PbSi2C3 [P3m1], neutral Si-site vacancy (site 1 of 4), 36 atoms/cell | r2SCANh (remark: doubtful) | computed widest gap near the Fermi level: 0.368 eV | computed gap between filled and empty levels: 0.368 eV
Ni5Cu4 [I4/mmm] | HSE06 | computed band gap: 0.00 eV
GeC [P42/mnm] | GFN1-xTB (tight binding) | elastic Debye temperature: 572.3 K
(1 0 0) Ruddlesden–Popper NaPrTiO4 surface, slab thickness = 7.4 Å | PBEsol | surface energy: 0.82 J/m²